With r2SCAN meta-GGA, we obtain for a vacancy on the O sublattice complexed with Ge replacing Si in α-quartz silica [No. 154] (charge +2) (remark: such values missed their lab check; an unsure alignment) an initial-state ΔBE(O 1s) vs. defect-free crystal (single atom at r = 5.1 Å from defect center) of 1.80 eV, an initial-state ΔEB(Si 2p), defective minus perfect crystal, for a single atom 5.2 Å from the defect centre (lower signed value of 2 site types there) of 1.59 eV and an initial-state Si 2p core-level binding energy shift relative to the pristine crystal, averaged over 2 atoms at 5.2 Å from the defect center (higher value of 2 inequivalent site types at that distance) of 2.16 eV.

With r2SCAN meta-GGA, we obtain for Mg replacing Al complexed with C replacing Al in α-alumina (charge 0) (remark: such values missed their lab check) an initial-state ΔBE(O 1s) vs. defect-free crystal (single atom at r = 0.9 Å from defect center) of 2.19 eV, an initial-state ΔBE(O 1s) vs. defect-free crystal (single atom at r = 1.9 Å from defect center) of 2.47 eV, an initial-state ΔBE(O 1s) vs. defect-free crystal (single atom at r = 2.0 Å from defect center) of -0.33 eV, an initial-state ΔBE(O 1s) vs. defect-free crystal (single atom at r = 2.2 Å from defect center) of -0.39 eV, an initial-state ΔEB(O 1s), defective minus perfect crystal, for a single atom 2.7 Å from the defect centre (lower signed value of 2 site types there) of -0.24 eV and an initial-state O 1s core-level shift (CLS, binding-energy scale) from pristine bulk for one atom in the shell 2.7 Å from the defect center, higher in value of the shell's 2 site classes of 2.61 eV.

With r2SCAN meta-GGA, we obtain for C on O's site next to Ge on Zr's site in monoclinic ZrO2 [P21/c] (charge +2, on the O site with 3 Zr at 2.05 to 2.16 Å) (remark: such values missed their lab check) an initial-state ΔBE(O 1s) vs. defect-free crystal (single atom at r = 4.2 Å from defect center) of 0.50 eV and an initial-state ΔBE(O 1s) vs. defect-free crystal (single atom at r = 5.3 Å from defect center) of 0.52 eV.

With r2SCAN meta-GGA, we obtain for interstitial F complexed with Al replacing Hf in monoclinic hafnium oxide [No. 14] (charge -2, on the O site with 3 Hf at 2.04 to 2.14 Å) (remark: such values missed their lab check) an initial-state ΔBE(O 1s) vs. defect-free crystal (single atom at r = 1.6 Å from defect center) of -1.28 eV, an initial-state ΔBE(O 1s) vs. defect-free crystal (single atom at r = 2.0 Å from defect center) of -0.51 eV, an initial-state ΔBE(O 1s) vs. defect-free crystal (single atom at r = 2.1 Å from defect center) of -0.37 eV, an initial-state ΔBE(O 1s) vs. defect-free crystal (single atom at r = 2.6 Å from defect center) of -0.67 eV, an initial-state ΔBE(O 1s) vs. defect-free crystal (single atom at r = 2.9 Å from defect center) of -0.85 eV and an initial-state ΔBE(O 1s) vs. defect-free crystal (single atom at r = 3.1 Å from defect center) of -0.62 eV.

With r2SCAN meta-GGA, we obtain for Mg on Zn's site next to Sn on Ga's site in InGaZnO4 [P2/m] (Ga and Zn ordered in rows, charge +1) (remark: such values missed their lab check) an initial-state ΔBE(O 1s) vs. defect-free crystal (single atom at r = 1.0 Å from defect center) of 0.60 eV, an initial-state O 1s core-level binding energy shift relative to the pristine crystal, averaged over 2 atoms at 2.6 Å from the defect center (lower value of 2 inequivalent site types at that distance) of 0.05 eV, an initial-state O 1s core-level binding energy shift relative to the pristine crystal, averaged over 2 atoms at 2.6 Å from the defect center (higher value of 2 inequivalent site types at that distance) of 0.78 eV, an initial-state ΔBE(O 1s) vs. defect-free crystal (single atom at r = 2.7 Å from defect center) of 1.01 eV, an initial-state ΔBE(O 1s) vs. defect-free crystal (single atom at r = 2.8 Å from defect center) of 0.40 eV and an initial-state ΔEB(O 1s), defective minus perfect crystal, for a single atom 3.5 Å from the defect centre (lower signed value of 2 site types there) of -0.03 eV.

Calculations on La replacing Zr in ordered Hf0.5Zr0.5O2 [No. 7] (polar orthorhombic phase, Hf and Zr in alternate (001) planes, charge -1) with r2SCAN meta-GGA (remark: such values missed their lab check) yield an initial-state ΔBE(O 1s) vs. defect-free crystal (single atom at r = 3.0 Å from defect center) of -0.01 eV, an initial-state ΔBE(O 1s) vs. defect-free crystal (single atom at r = 3.5 Å from defect center) of -0.10 eV, an initial-state ΔBE(O 1s) vs. defect-free crystal (single atom at r = 3.6 Å from defect center) of -0.12 eV and an initial-state ΔBE(O 1s) vs. defect-free crystal (single atom at r = 4.6 Å from defect center) of -0.30 eV.

Calculations on Zr replacing Zn in wurtzite zinc oxide (charge +2) with r2SCAN meta-GGA (remark: such values missed their lab check) yield an initial-state O 1s BE shift vs. the perfect crystal (avg. of 4 atoms, 2.0 Å from defect center) of 1.54 eV and an initial-state ΔBE(O 1s) vs. defect-free crystal (single atom at r = 3.0 Å from defect center) of 1.09 eV.